Calculated properties

Crystal	Space group	System	experiment	Functional	Remark	Result
Cr2F5	#15	neutral interstitial Cu (Cu_i), chromium-rich, 28 atoms/cell	-	r2SCAN+rVV10	doubtful: it includes the strain energy of another functional's geometry	ΔEf 3.02 eV
CaF2-type PtGa2	-	(110)-oriented surface, slab thickness = 6.3 Å	bulk PtGa2 (CaF2 type, Fm-3m): band gap 0 eV (a metal, no gap)	DFT-PBE	-	calculated band gap 0.00 eV
Ru2ZnSi	#123	(110)-oriented surface, slab thickness = 4.1 Å	-	PET-OMat-S (machine-learned potential)	-	surface energy σ 1.95 J/m2
Cs2PbCdBr3Cl3	#47	-	-	SevenNet-0 (machine-learned potential)	-	ΔHf -1.48 eV/atom
Ag	#12	-	-	LAK	-	density of states N(E) averaged over approximately EF ± 0.4 eV 0.263 states/eV per atom
c-BP	-	(110)-oriented surface, slab thickness = 11.2 Å	-	DFT-PBEsol	-	average nearest-neighbor distance 1.929 Å; slab thickness between the outermost nuclei 9.870 Å; minimum interatomic distance 1.890 Å
Cd2MgZnS3Te	#6	Tl replacing Cd (Tl_Cd) (next to 3 S and 1 Te), 1-in-8 replacement	-	r2SCAN+rVV10	-	total spin magnetic moment of the cell 0.993 μ_B; largest local spin magnetic moment μ_spin 0.163 μ_B
CsCl-type LiMg	-	-	-	PET-OMat-S (machine-learned potential)	-	volume 20.1 Å3/atom
Ge4SnSiN8	#6	-	-	PBEsol+D3(BJ)	doubtful: it includes the strain energy of another functional's geometry	Ge2SiN4–Ge2SnN4 mixing energy (Pm endmembers as reference) 26.39 meV/atom
ilmenite MgTiO3	-	Nb replacing Ti (Nb_Ti), 12.5% Nb doping	-	r2SCAN+rVV10	-	total spin magnetic moment of the cell 1 μ_B; largest local spin magnetic moment μ_spin 0.140 μ_B
ordered Hf0.5Zr0.5Se2	#12	2D sheet, 1 monolayer	-	DFT-PBEsol	-	electron affinity χ 5.16 eV
corundum-type In2O3	#167	Zr replacing In (Zr_In), 1-in-12 replacement	-	DFT-PBE	doubtful: it includes the strain energy of another functional's geometry	ΔE_sub -4.69 eV
TiTaSiGe	#31	-	-	PET-OMat-S (machine-learned potential)	without LO-TO splitting	highest optical phonon frequency at Γ 390 cm⁻¹
ferroelectric LiNbO3	-	(11-20)-oriented surface, slab thickness = 5.1 Å	LiNbO3 (R3c): electron affinity 1.5 eV	DFT-PBE	-	electron affinity χ 2.67 eV
ordered Hf0.25Ti0.75	#123	(110)-oriented surface, slab thickness = 10.6 Å	-	DFT-PBEsol	doubtful: it includes the strain energy of another functional's geometry	surface energy σ 1.71 J/m2
AgGaSeTe	#156	(11-20)-oriented surface, slab thickness = 3.8 Å	-	DFT-PBEsol	doubtful: the cells may differ in a second way, such as a distortion that only some of them made, so their differences needn't come from the stated change	electron affinity χ 3.99 eV
YPtBi	F-43m	(110) surface, 9.5 Å film	-	MACE-MPA-0+D3(BJ) (machine-learned potential)	-	surface energy σ 1.38 J/m2
Bi2S3	-	sheet	-	HSE06@PBE	-	ionisation energy 6.38 eV
PtNiGe2	#11	(010)-oriented surface, slab thickness = 7.2 Å	-	PBE+rVV10L	-	density of states N(E) averaged over approximately EF ± 0.2 eV 0.498 states/eV per atom
FeCo2NiB4	#38	neutral vacancy on the B sublattice (V_B) (next to 2 B, 3 Co, 2 Fe and 2 Ni), 24-atom supercell, referenced to the pure elements	-	SevenNet-l3i5 (machine-learned potential)	-	ΔEf 1.02 eV
SiO2	#33	(010)-oriented surface, slab thickness = 7.1 Å	SiO2 (amorphous): ionisation energy 9.4 eV	PBE+D3	-	ionisation energy 8.11 eV
Y3Au2	#127	(100)-oriented surface, slab thickness = 12.1 Å	-	DFT (LDA)	doubtful: it includes the strain energy of another functional's geometry	surface energy σ 1.35 J/m2
Al2InGaTeSe3	Cm	-	-	PET-OMAD-S+D3(BJ) (machine-learned potential)	-	Hill-averaged shear modulus GH 18.72 GPa; VRH Young's modulus 47.58 GPa; highest Gamma-point phonon wavenumber of the calculated cell 373.8 cm⁻¹; In3GaTeSe3–Al3GaTeSe3 mixing energy (Cm endmembers as reference) -8.627 meV/atom
Co2PtAl	#47	(110)-oriented surface, slab thickness = 4.3 Å	-	DFT-PBE	-	density of states N(E) averaged over approximately EF ± 0.2 eV 1.332 states/eV per atom; near-EF spin polarization -74.69 %; largest local spin magnetic moment μ_spin 1.617 μ_B